With revTPSS, we obtain for Pd3Pt2NiSiGe2 [Pm] a mean density of states in a window of roughly ±0.4 eV centred on E$_{F}$ of 0.255 states/eV per atom. With WC, we obtain for molybdenum monoarsenide [I4$_{1}$md] (with +0.5% equibiaxial strain applied parallel to (001)) a mean density of states in a window of roughly ±0.4 eV centred on E$_{F}$ of 0.659 states/eV per atom. Calculations on MgZnSSe(11-20) surface [P3m1] (8.1 Å thick) with r²SCAN yield an E$_{surf}$ of 0.41 J m-2. Calculations on In$_{2}$PN [P-4m2] with HSE03 yield a calculated energy separation between the highest filled and lowest empty states of 0.000 eV. With r²SCAN, we obtain for the neutral F vacancy in zinc fluoride [Pbcn] (24-atom supercell) a total magnetization of the cell of 0.969 μ_B and a max. atomic spin moment m$_{s}$ of 0.057 μ_B. With GGA-PBE, we obtain for C substituting for N (site 2 of 4) in Mg2GeSiN4 [Pc] (1 in 16) a lattice parameter a of 5.125 Å, a unit-cell parameter b of 6.615 Å, a c of 5.468 Å, an average of the 4 shortest interatomic distances from the doping site of 2.061 Å and a relative variation of the volume per atom of 1.082 %. With GGA-PBEsol, we obtain for a neutral interstitial F atom in α-cesium chloride [Pm-3m] (32-atom supercell) a displacement d$_{max}$ of the most displaced host atom of 0.413 Å. Calculations on the neutral Mo vacancy (site 1 of 2) in WMoN$_{2}$ [P3m1] (in-plane strain: -2% biaxial, plane: (0001), cell size: 32 atoms, μ$_{i}$ = μ$_{i}$(pure element)) with GGA-PBE yield a formation enthalpy of 0.19 eV. With GGA-PBEsol, we obtain for InAl4GaN6 [Cm] a static relative permittivity of 9.7. Calculations on Fe substituting for Mn in L10 PtMn (1 of 16 replaced) with GGA-PBEsol yield a ΔE$_{sub}$ of 0.31 eV. Calculations on Fe substituting for Ti in ZrTi$_{2}$N$_{3}$ [P-3m1] (1 of 8 replaced) with PET-OMat-S (machine-learned potential) yield a ΔE$_{sub}$ of 3.82 eV. Calculations on the (010) surface of KCNS [Pbcm] (16.4 Å film) with HSE06@PBE yield a calculated minimum direct band gap of 5.341 eV.